Q: What does r2SCAN give for the (111) surface plane of Al<sub>3</sub>Pt<sub>2</sub>Si in Cmc2<sub>1</sub>?
A: The surface formation energy is 1.28 J/m^2.

Q: What does r2SCAN give for the (051) surface plane of C<sub>5</sub>Re<sub>4</sub>Ta in Amm2?
A: The surface formation energy is 3.28 J/m^2.

Q: What does r2SCAN+rVV10 give for the (10-10) surface plane of wurtzite BeO in P6<sub>3</sub>mc?
A: The surface formation energy is 1.79 J/m^2.

Task: estimate the r2SCAN result for the (001) surface plane of CuFeMn<sub>2</sub>N in P4/mmm.
Answer: surface formation energy 1.80 J/m^2

Task: estimate the r2SCAN result for the (114) surface of ZnPtS2 in P42/mmc.
Answer: surface formation energy 0.80 J/m^2

Task: estimate the r2SCAN result for the (10-11) surface of ScMo2N3 in P63/mmc.
Answer: surface formation energy 1.42 J/m^2

Task: estimate the r2SCAN result for the (100) surface plane of Nd<sub>2</sub>O<sub>6</sub>TiV in C2/m (remark: may be polar).
Answer: surface formation energy 1.54 J/m^2

Task: estimate the r2SCAN+rVV10 result for the (201) surface plane of stibnite-type BiSbSe<sub>3</sub>.
Answer: surface formation energy 0.30 J/m^2

Task: estimate the r2SCAN result for the (105) surface of WMn4SiB2 in I4/mcm.
Answer: surface formation energy 2.27 J/m^2

Task: estimate the r2SCAN result for the (11-23) surface plane of BRe<sub>3</sub> in R-3c.
Answer: surface formation energy 2.57 J/m^2

Q: What does r2SCAN+rVV10 give for the (110) surface plane of BeMgTe<sub>2</sub> in I-42d?
A: The surface formation energy is 0.49 J/m^2.

Q: What does r2SCAN give for the (001) surface of Fe5Co3Ni2 in P2/m?
A: The surface formation energy is 2.01 J/m^2.